DFT results

[r2SCAN meta-GGA] calcium zincate (CaZn2(OH)6·2H2O): electronic permittivity = 2.54, ionic permittivity = 3.39, refractive index = 1.59, birefringence = 0.028, reflectance below the gap = 0.052, electronic polarisability = 15.6 Å³ per formula unit
[r2SCAN+rVV10 and r2SCAN] La3InSe6 [Cmc21] (remark: signs depend on the cell's orientation): piezoelectric strain coefficient (d15) = 3.2 pC/N, piezoelectric strain coefficient (d24) = 1.1 pC/N, piezoelectric strain coefficient (d31) = 0.0 pC/N, piezoelectric strain coefficient (d32) = -1.3 pC/N, piezoelectric strain coefficient (d33) = 1.0 pC/N